DFT results

Formula & Symmetry & Case & Method & Remark & Result \\
\hline
a-Si$_3$N$_4$ surface bearing 4.3 NH$_2$ groups and 4.3 NH groups per nm² & - & reaction N-H* + MoCl5 → N-MoCl4* + HCl at a full inhibitor layer of acetic acid (bound by AcOH + NH2* → C2H3O2* + NH3; 4.3 per nm²), less one molecule per cell,, cell footprint 1.16 nm² & rev-vdW-DF2//r²SCAN+rVV10 & not checked against measurements; its edge-sharing tetrahedra may be unusually reactive; one patch of a glass that a learned potential made; the slab has a lower form & ΔE, separated reactants → separated products -0.42 eV \\
adsorption system of CF$_2$ on hydroxylated HfO$_2$(001) (monoclinic phase), 7.6 bridging OH nm^-2 & - & non-dissociative adsorption, θ = 0.95 nm⁻² & r²SCAN+rVV10 & not checked against measurements; at best metastable, as a reacted form is lower in r2SCAN+rVV10 & adsorbate binding energy E$_b$ (more negative = stronger binding) -1.53 eV \\
amorphous InGaZnO4 of low density (4.75 g/cm³) & - & In atom (bonded to 5 O; 2.75 Å from the defect) at an O vacancy holding two H (charge +2; as one H on metal and a hydroxyl; the missing O was bonded to 1 Ga and 2 Zn; nearest metals Ga at 1.8 Å, Zn at 2.5 Å, Zn at 2.8 Å, In at 3.1 Å and Ga at 3.7 Å) & DFT (r2SCAN) & not checked against measurements; a learned potential made the glass; without the cell's charged background, about 0.2 eV higher per unit of positive charge; with the core hole its sign may differ & In 1s binding energy shift in the initial-state approximation, relative to the In mean in the pristine film 0.64 eV; initial-state chemical shift of the In 1s XPS binding energy from the same atom's defect-free value 0.57 eV \\
Si dangling bond (backed by two N and one O) with B in place of the Si near the interface of SiO2 on Si3N4 & - & 0.7 angstroms inside the Si$_3$N$_4$ (amorphous) from interface 2 & hybrid DFT (HSE06) & one site in one model & spin-only total magnetic moment of the supercell, charge state 0 0.00 Bohr magnetons; shortest bond length of the B atom, to O, charge state 0 1.356 Å; IAO charge on the boron atom (q = 0) 0.50 e \\
amorphous mixed oxide of indium, gallium and zinc in the atomic proportions 10:1:1 & - & In atom (with a share of the trapped electrons; neighbours O at 2.07, 2.16, 2.25 and 2.55 Å; nearest metal Ga at 2.57 Å; 5.26 Å from the defect) at interstitial H (charge -1; as a hydroxyl; nearest metals In at 2.6 Å, Ga at 2.7 Å, In at 2.7 Å, In at 3.1 Å and Zn at 3.2 Å) & LAK ΔSCF on r²SCAN geometries & not checked against measurements; a learned potential made the glass; metals trap two of the electrons, and in HSE06 such forms are almost never as stable as charge +1; includes a lasting rearrangement of the glass; without the cell's charged background, about 0.2 eV higher per unit of positive charge & indium 3d core-level binding energy minus its mean value in the film without defects -0.19 eV \\
CoSi2 & Fm-3m & Rh on Si's site & LAK + defect scattering theory & not checked against measurements & dilute-limit defect resistivity per at.% 27.8 μΩ cm per at.% \\
CH$_3$N(CH$_3$)CH$_2$CHN(CH$_3$)CH$_3$* -> CH$_3$N(CH$_3$)CHCHN(CH$_3$)CH$_3$* + H* on δ-Ni$_2$Si(100) with Ni termination, in the b < a < c setting & - & - & RPBE//rev-vdW-DF2 & not checked against measurements & reaction energy E$_{rxn}$, non-interacting separate adsorbates 0.13 eV \\
bare Si(001)-2×1 surface with one P atom occupying the closest equivalent top-layer position that has no bond to the site & - & reaction GeH4(g) → GeH3* + H* (dissociative adsorption) at the two atoms of one dimer (bare Si and bare Si), cell cross-section 2.36 nm² parallel to the surface & transition-state theory on HSE06-D3(BJ)//r²SCAN+rVV10 & r2SCAN+rVV10 missed its lab check on barriers & log10 of the rate coefficient in s⁻¹ for crossing the barrier out of the adsorbed state at 800 °C 10.8; log10 of the rate coefficient in s⁻¹ for crossing the barrier out of the adsorbed state at 1000 °C 11.0 \\
hexagonal InLuPd & P$\bar{6}$2m & (0001) single crystal, transport along [11$\bar{2}$0], fully diffuse surface scattering (p = 0) & r²SCAN + a Boltzmann size-effect model & not checked against measurements; its bulk resistivity comes from a calculation that missed its lab check; the phonons aren't converged & square-wire resistivity at 295 K and 5 nm linewidth 93.1 uOhm cm; square-wire resistivity at 295 K and 10 nm linewidth 74.7 uOhm cm; square-wire resistivity at 295 K and 20 nm linewidth 65.1 uOhm cm \\
gaseous SiMe(NMe2)2 & - & name: bis(dimethylamido)(methyl)silicon & ωB97M-V without VV10//ωB97X-D3(BJ) & not checked against measurements & mean static electronic polarisability 17.4 Å³ \\
aqueous conversion of [Fe(C2H8N2)2(H2O)2]³⁺ (octahedral, doublet, ligand bound by 4 amine N) to [Fe(C2H9N2)2(OH)2(H2O)2]³⁺ (octahedral, sextet, ligand bound by 2 amine N, protonated at amine N ×2) & - & balanced by liquid water; ligand, in any protonation state: ethylenediamine & PBE0-D3(BJ)/SMD//B3LYP-D4 with no outer waters & not checked against measurements & standard-state Gibbs free energy change (25 °C) -40.2 kJ mol⁻¹ \\
gas-phase ligand exchange between GaF$_3$ and AlH$_3$ to form GaHF$_2$ and AlH$_2$F & - & - & ωB97X-D3(BJ) & - & d(Ga-F) for the reacting bond of reactant 1 1.73 Å; Ga–F Mayer bond order in the first reactant (reacting bond) 1.06; Ga partial charge in the first reactant (Hirshfeld scheme) 0.83 e; second reactant's reacting Al–H bond length 1.59 Å; Mayer bond index for the Al-H bond that reacts in the second reactant 0.95; net atomic charge of Al in the second reactant from Hirshfeld analysis 0.49 e \\
isolated neutral B–Kr diatomic system & - & energies in the center-of-mass system, collision at zero impact parameter, lowest state found & scalar-relativistic r²SCAN & not checked against measurements & closest-approach distance at 1000 eV 0.3645 Å; closest-approach distance at 3000 eV 0.2177 Å \\
(2,4-dimethylpentadienyl)(ethylcyclopentadienyl)ruthenium adsorbed on amorphous SiO2 with 4.1 OH per nm² & - & coverage 0.69 per nm², intact & HSE06-D3//r²SCAN+rVV10 & the same calculation in r2SCAN+rVV10 missed its lab check; one small patch, and a learned potential made the glass; the surface is metastable, as it has a lower form & adsorbate binding energy E$_b$ (more negative = stronger binding) -1.32 eV \\
amorphous mixed oxide of indium, gallium and zinc in the atomic proportions 1:3:2 & - & O atom (of a hydroxyl; neighbours Ga at 1.91 Å (which has 5 O), Zn at 2.38 Å (5 O), In at 2.44 Å (4 O); H at 0.988 Å; 0.99 Å from the defect) at interstitial H (charge -1; as a hydroxyl; nearest metals Ga at 2.4 Å, Ga at 2.5 Å, Zn at 2.6 Å, Zn at 2.7 Å and In at 2.8 Å) & LAK ΔSCF on r²SCAN geometries & a learned potential made the glass; metals trap two of the electrons, and in HSE06 such forms are almost never as stable as charge +1; without the cell's charged background, about 0.2 eV higher per unit of positive charge & oxygen 1s core-level binding energy minus its mean value in the film without defects -0.10 eV \\
a 5-layer stack of WSe2 in AbA BaB AcA CaC AcA stacking & - & sites lettered from the bottom, anions in capitals & optB86b-vdW & not checked against measurements & lattice parameter fixed to that of the isolated monolayer 3.297 Å; interlayer binding energy per van der Waals gap 25.28 meV/Å^2; out-of-plane potential difference (top minus bottom, in vacuum) -50.7 mV; out-of-plane dipole moment per unit area P_2D (positive upward) -0.449 pC/m \\